Computed values

| crystal | space group | theory | remark | result | experiment |
|---|---|---|---|---|---|
| Ra3SrSe4 | Cmmm | r²SCAN | doubtful | m$_e$* 0.44 m₀ | - |
| CsVSe$_2$ | C2/c | vdW-DF-cx | - | theoretical band gap E$_g$ 0.00 eV | - |
| Cd$_2$Be$_3$S$_3$Se$_2$ | Imm2 | r²SCAN+rVV10 | - | average volume per atom 19.2 Å^3/atom | - |
| SrRhZn | P4/nmm | GGA-PBEsol | - | electron-phonon resistivity at 300 K 16.2 μΩ·cm | - |
| pyrite platinum pernitride | - | r²SCAN+D3(BJ)-ATM | - | average volume per atom 9.3 Å^3/atom | - |
| Cu2HgSiSe2S2 | Fmm2 | GAM | - | formation energy from the elements -0.22 eV/atom | - |
| ordered In$_{0.75}$Ga$_{0.25}$As | P$\bar{4}$m2 | GGA-PBEsol | - | min. optical phonon freq. at Γ (imag. as negative) 45.14 cm⁻¹; average lattice thermal conductivity at 300 K 14.55 W/(m·K); lattice thermal conductivity κ$_⊥$ (normal to c) at 300 K 15.10 W/(m·K); κ$_L$ along the c axis at 300 K 13.46 W/(m·K); direction-averaged lattice contribution to the thermal conductivity at 300 K with every element isotopically pure 14.59 W/(m·K) | In0.75Ga0.25As (alloy, F-43m): thermal conductivity 0.08 W/(cm K) (polycrystal, 300 K) |
| Nb$_2$WB$_6$ | R$\bar{3}$m | GGA-PBEsol | - | electronic DOS in a window of about ±0.4 eV centered on the Fermi energy 0.385 states/eV per atom; Voigt–Reuss–Hill shear modulus 192.7 GPa; VRH Young's modulus 479.8 GPa; highest Γ-point phonon frequency of the simulation cell 832.8 cm⁻¹; Poisson's ratio (Hill) 0.245; longitudinal sound speed in the polycrystalline material 7.974 km/s | - |
| Sr$_3$Y$_2$O$_6$ | I4/mmm | GGA-PBEsol | without LO-TO splitting | highest optical phonon frequency at Γ 619 cm⁻¹ | - |
| gamma-cesium lead triiodide | Pnma | CHGNet 0.3.0+D3(BJ) (machine-learned potential) | - | min. optical phonon freq. at Γ (imag. as negative) 13.01 cm⁻¹ | - |
| Pt$_2$Se$_2$ClF$_3$ | P1 | rVV10 | doubtful | hole effective mass (harmonic mean over directions) 2.038 m₀ | - |
| Ca4Au2AsP | P2/m | HSE | - | average nearest-neighbor distance at the 6-coordinate Ca site 3.039 angstrom | - |